PBE gives Ni3Cu (I4/mmm) (uniaxial strain ∥ [110]: -3%) a magnetic moment per atom of 0.4 μB/atom. WC predicts that Na4Fe3ZnAs4 (Pmm2) (uniaxial strain ∥ [100]: +1%) has a magnetic moment per atom of 0.6 μB/atom. PBEsol predicts that PdRuSi (P-62m) has a magnetic moment per atom of 0.1 μB/atom. r2SCAN+rVV10 predicts that a nanosheet of VWSe4 (both in-plane lattice constants changed by +4%) has a magnetic moment per atom of 0.2 μB/atom. PBE predicts that MnFe2Co2 (Fmmm) ((001) in-plane biaxial strain of -3%) has a magnetic moment per atom of 1.7 μB/atom. LDA gives CoPd2Ni (P4/mmm) ((110) in-plane biaxial strain of +3%) a magnetic moment per atom of 0.8 μB/atom. PBEsol predicts that MoCo2 (Fd-3m) has a magnetic moment per atom of 0.5 μB/atom. PBE+D3(BJ) predicts that vanadium disulfide (R3m) (using the NbS2 cell parameters) has a magnetic moment per atom of 0.3 μB/atom. PBEsol predicts that CaCoO3 (Pm-3m) (at 8 GPa) (remark: doubtful) has a magnetic moment per atom of 0.5 μB/atom. PBE predicts that FeCoB2 (Pmn21) has a magnetic moment per atom of 0.3 μB/atom. PBE+U gives Ag2VSiO5 (P4/nmm) a magnetic moment per atom of 0.1 μB/atom. PBE+U gives LiFeSiO4 (Pnma) a magnetic moment per atom of 0.0 μB/atom.